Q: What does transition-state theory on r2SCAN+rVV10 give for a single Ta adatom on Cu(110) (remark: this method missed its lab check on barriers; the adatom is metastable, as it's lower once it enters or rearranges the surface; the prefactor is assumed, and may be tenfold off; only a scale, as the barrier is under 3 kT)?
A: The atomic exchange rate per path, adatom with surface atom, at 250 °C is 2.3e+11 s⁻¹ and the atomic exchange rate per path, adatom with surface atom, at 400 °C is 4.1e+11 s⁻¹.